Calculated properties

the reaction Al(CH3CH(CH2)CH3)(iPr-amd)* → Al(iPr-amd)* + CH3CH(CH2)CH3* on Al-terminated θ-CuAl2(001) (iPr-amd: N,N'-diisopropylacetamidinate) was studied in harmonic transition-state theory on r2SCAN+rVV10//rev-vdW-DF2 (remark: the same calculation in rev-vdW-DF2 missed its lab check on barriers; the saddle has no imaginary mode on a rigid slab), where its log10 of the forward rate constant in s⁻¹ (200 °C) equals 6.8, its log10 of the forward rate constant in s⁻¹ (300 °C) equals 7.9, its log10 of the forward rate constant in s⁻¹ (400 °C) equals 8.7 and its log10 of the backward rate constant in s⁻¹ (300 °C, per site at unit coverages) equals 8.7.

Within harmonic transition-state theory on optB88-vdW//rev-vdW-DF2, CH2NC(CH3)NC(a) → CHNC(CH3)NC(a) + H(a) on the Co(0001) facet (remark: the same calculation in rev-vdW-DF2 missed its lab check on barriers) is found to have a log10 of the forward rate constant in s⁻¹ (200 °C) of 9.7, a log10 of the forward rate constant in s⁻¹ (300 °C) of 10.3, a log10 of the forward rate constant in s⁻¹ (400 °C) of 10.8 and a log10 of the backward rate constant in s⁻¹ (300 °C, per site at unit coverages) of 7.7.